* Ba2CdS3 [#62]: r2SCAN+rVV10 calculated electronic band gap 2.4 eV
* AlBaIrZr [#216]: r2SCAN (remark: doubtful) calculated density 9.001 g/cm³
* V4Fe4Zn3Cu [I4mm]: PBEsol formation energy per atom -0.1 eV atom⁻¹
* Br2I2Sn [#15], at 2 gigapascals: HSE06+D3(BJ) calculated direct band gap 2.829 eV
* AsGeNiZr [#129]: PBEsol unit-cell edge length a 3.715 Å, cell parameter along the c axis 9.109 Å, calculated density 7.859 g/cm³, mean nearest-neighbor separation 2.537 Å, shortest Zr–neighbor distance in the first coordination shell 2.773 Å, longest Zr bond length in the first coordination shell 3.010 Å
* AgNb2 [#129]: r2SCAN+rVV10 D(E) averaged from about 0.2 eV below to about 0.2 eV above E_F 0.747 states/eV per atom
* Ga2In5PSb6 [#160], (0001) in-plane biaxial strain of -2%: PBEsol mean atomic volume 31 Å^3/atom
* S2Te4V3 [#156]: GAM magnetization M 0.4 μB per atom
* GaIn2MgSn2 [#72]: PET-OMat-S (machine-learned potential) (remark: without LO-TO splitting) highest optical phonon frequency at Γ 214 cm-1
* BCaNPd [#129]: r2SCAN unit-cell edge length a 3.770 Å, cell parameter along the c axis 7.608 Å, calculated density 5.261 g/cm³, mean nearest-neighbor separation 1.845 Å, shortest B–neighbor distance in the first coordination shell 1.364 Å, longest B bond length in the first coordination shell 1.364 Å [experiment: a = 3.774, c = 7.609 Å (tetragonal)]
* Ta2W5 [#12], (001) in-plane biaxial strain of +1%: PBEsol D(E) averaged from about 0.2 eV below to about 0.2 eV above E_F 0.407 states/eV per atom, E_strained − E_unstrained 4.795 meV/atom, mean in-plane stress (negative in compression) 4.788 GPa
* Cu2Ga2HfZr [#187], [0001] axis strained uniaxially by -1%: MACE-MPA-0 (machine-learned potential) E_strained − E_unstrained 0.539 meV/atom, stress along the uniaxial loading direction (positive for tension) -1.052 GPa